Boltzmann equation in the hybrid HSE06 gives manganese silicon nitride (MnSiN2) (I-42d, No. 122) (temperature: 300) (remark: without scattering by spins) a mean lattice thermal conductivity at 300 K by the Boltzmann equation in HSE06 of 59.00 W/(m K), a lattice thermal conductivity in its worst direction at 300 K by the Boltzmann equation in HSE06 of 58.54 W/(m K) and a ratio of the best direction's lattice thermal conductivity to the worst's at 300 K by the Boltzmann equation in HSE06 of 1.01.
Boltzmann equation in the hybrid HSE06 predicts that willemite-type zinc orthogermanate (temperature: 300) has a mean lattice thermal conductivity at 300 K by the Boltzmann equation in HSE06 of 6.73 W/(m K), a lattice thermal conductivity in its worst direction at 300 K by the Boltzmann equation in HSE06 of 5.06 W/(m K), a ratio of the best direction's lattice thermal conductivity to the worst's at 300 K by the Boltzmann equation in HSE06 of 1.99 and a mean width of the phonons, as a share of their frequency, at 300 K by the Boltzmann equation in HSE06 of 1.39 %.
Boltzmann equation in the hybrid HSE06 predicts that actinium(III) oxide (Ac2O3) (C2/m, No. 12) (temperature: 300) has a mean lattice thermal conductivity at 300 K by the Boltzmann equation in HSE06 of 1.32 W/(m K), a lattice thermal conductivity in its worst direction at 300 K by the Boltzmann equation in HSE06 of 1.07 W/(m K), a ratio of the best direction's lattice thermal conductivity to the worst's at 300 K by the Boltzmann equation in HSE06 of 1.47, a mean width of the phonons, as a share of their frequency, at 300 K by the Boltzmann equation in HSE06 of 6.82 % and a share of the lattice thermal conductivity that is tunnelling between modes at 300 K by the Boltzmann equation in HSE06 of 33.00 %.
Boltzmann equation in the hybrid HSE06 predicts that NbMg2O2F3 (Pmn2_1, No. 31) (temperature: 300) has a mean lattice thermal conductivity at 300 K by the Boltzmann equation in HSE06 of 10.55 W/(m K), a lattice thermal conductivity in its worst direction at 300 K by the Boltzmann equation in HSE06 of 2.37 W/(m K), a ratio of the best direction's lattice thermal conductivity to the worst's at 300 K by the Boltzmann equation in HSE06 of 8.14, a mean width of the phonons, as a share of their frequency, at 300 K by the Boltzmann equation in HSE06 of 1.33 % and a share of the lattice thermal conductivity that is tunnelling between modes at 300 K by the Boltzmann equation in HSE06 of 3.39 %.
Boltzmann equation in the hybrid HSE06 predicts that AlBeAsPo (R3m, No. 160) (temperature: 300) has a mean lattice thermal conductivity at 300 K by the Boltzmann equation in HSE06 of 49.28 W/(m K), a lattice thermal conductivity in its worst direction at 300 K by the Boltzmann equation in HSE06 of 36.86 W/(m K), a ratio of the best direction's lattice thermal conductivity to the worst's at 300 K by the Boltzmann equation in HSE06 of 1.51, a mean width of the phonons, as a share of their frequency, at 300 K by the Boltzmann equation in HSE06 of 0.30 % and a share of the lattice thermal conductivity that is tunnelling between modes at 300 K by the Boltzmann equation in HSE06 of 0.00 %.
Boltzmann equation in the hybrid HSE06 gives Pr2Pt2O7 (Fd-3m) (temperature: 300) a mean lattice thermal conductivity at 300 K by the Boltzmann equation in HSE06 of 13.81 W/(m K), a lattice thermal conductivity in its worst direction at 300 K by the Boltzmann equation in HSE06 of 13.81 W/(m K), a ratio of the best direction's lattice thermal conductivity to the worst's at 300 K by the Boltzmann equation in HSE06 of 1.00, a mean width of the phonons, as a share of their frequency, at 300 K by the Boltzmann equation in HSE06 of 1.50 % and a share of the lattice thermal conductivity that is tunnelling between modes at 300 K by the Boltzmann equation in HSE06 of 4.00 %.
Boltzmann equation in the hybrid HSE06+D3 gives WAl2SiON4 (P3m1, No. 156) (temperature: 300) a mean lattice thermal conductivity at 300 K by the Boltzmann equation in HSE06 of 153.59 W/(m K), a lattice thermal conductivity in its worst direction at 300 K by the Boltzmann equation in HSE06 of 7.35 W/(m K), a ratio of the best direction's lattice thermal conductivity to the worst's at 300 K by the Boltzmann equation in HSE06 of 30.86, a mean width of the phonons, as a share of their frequency, at 300 K by the Boltzmann equation in HSE06 of 0.21 % and a share of the lattice thermal conductivity that is tunnelling between modes at 300 K by the Boltzmann equation in HSE06 of 0.04 %.
Boltzmann equation in the hybrid HSE06 predicts that HfLi2Cs2O4 (C2/m, No. 12) (temperature: 300) has a mean lattice thermal conductivity at 300 K by the Boltzmann equation in HSE06 of 0.76 W/(m K), a lattice thermal conductivity in its worst direction at 300 K by the Boltzmann equation in HSE06 of 0.69 W/(m K), a ratio of the best direction's lattice thermal conductivity to the worst's at 300 K by the Boltzmann equation in HSE06 of 1.24, a mean width of the phonons, as a share of their frequency, at 300 K by the Boltzmann equation in HSE06 of 6.50 % and a share of the lattice thermal conductivity that is tunnelling between modes at 300 K by the Boltzmann equation in HSE06 of 38.00 %.